Computed values

Ga1 Mg1 Pd2 Sr1 (space group I-4m2, No. 119) / DFT-r2SCAN / reflectance (λ = 450 nm): 51 % / reflectance (λ = 550 nm): 66 % / reflectance (λ = 633 nm): 75 % / reflectance (λ = 650 nm): 76 %
Cu2 Rh3 Sb1 (space group P-3m1, No. 164) / DFT-r2SCAN / reflectance (λ = 450 nm): 50 % / reflectance (λ = 550 nm): 53 % / reflectance (λ = 633 nm): 55 % / reflectance (λ = 650 nm): 56 %
Ba2 Mg1 Sn1 (space group Fm-3m, No. 225) / DFT-r2SCAN / reflectance (λ = 450 nm): 60 % / reflectance (λ = 550 nm): 65 % / reflectance (λ = 633 nm): 54 % / reflectance (λ = 650 nm): 53 %
Fe2 Ti2 Zn1 (space group Immm, No. 71) / DFT-r2SCAN / reflectance (λ = 450 nm): 53 % / reflectance (λ = 550 nm): 53 % / reflectance (λ = 633 nm): 52 % / reflectance (λ = 650 nm): 53 %
CrO2 (space group Pnma) / r2SCAN+U / reflectance (λ = 450 nm): 13 % / reflectance (λ = 550 nm): 9 % / reflectance (λ = 633 nm): 21 % / reflectance (λ = 650 nm): 22 %
Ag3 Sc3 Se8 Sn1 (space group R-3m, No. 166) / DFT-r2SCAN / reflectance (λ = 450 nm): 33 % / reflectance (λ = 550 nm): 32 % / reflectance (λ = 633 nm): 32 % / reflectance (λ = 650 nm): 32 %
F1 Se1 Sr1 (space group Immm, No. 71) / DFT-r2SCAN / reflectance (λ = 450 nm): 29 % / reflectance (λ = 550 nm): 30 % / reflectance (λ = 633 nm): 24 % / reflectance (λ = 650 nm): 23 %
half-Heusler MgAuSn (space group F-43m, No. 216) / DFT-r2SCAN / reflectance (λ = 450 nm): 39 % / reflectance (λ = 550 nm): 17 % / reflectance (λ = 633 nm): 62 % / reflectance (λ = 650 nm): 68 %